Task: estimate the v2-sregTM result for the (11-20) surface of LaFeSi2 in R-3m (7.8 Å film) (remark: doubtful).
Answer: work function 3.7 eV

Q: What does r2SCAN+rVV10 give for the hexagonal LiYbPb(11-20) surface in P-6m2 (9.7 Å thick)?
A: The work function is 3.6 eV.

Task: estimate the DFT (PBEsol) result for the tetragonal NbVMn$_{2}$(110) surface in P4/mmm (8.3 Å thick) (remark: doubtful).
Answer: work function 4.6 eV

Q: What does HSE06 hybrid DFT give for a (10-10) film of CaHgSn (about 8 Å thick, with Au for the outermost Hg) (remark: doubtful)?
A: The work function is 4.5 eV.